Calculated properties

* C7H9NO2S (space group P1), +0.75% biaxial strain in the (100) plane: r²SCAN+D3(BJ) (remark: doubtful) m_e* 2.38 mₑ
* BiIn₂ScTe₆ (space group Cm): r²SCAN+D3(BJ) m_e* 0.27 mₑ
* chalcopyrite CuGaTe₂, -1.5% uniaxial strain along [100]: GLLB-SC m_e* 0.07 mₑ
* rosiaite-type PbSb₂O₆, -3% biaxial strain in the (0001) plane: LDA m_e* 0.36 mₑ
* YOH (space group F-43m), on the lattice of LaOH: PBEsol m_e* 0.64 mₑ
* cyclohexaselenium (Se), at 3 GPa: LDA m_e* 0.27 mₑ
* YHCl₂ (space group P6₃/mmc), +0.5% uniaxial strain along [1-100]: r²SCAN+D3(BJ) m_e* 1.49 mₑ
* ZnInPS (space group R3m): HSE06 m_e* 0.15 mₑ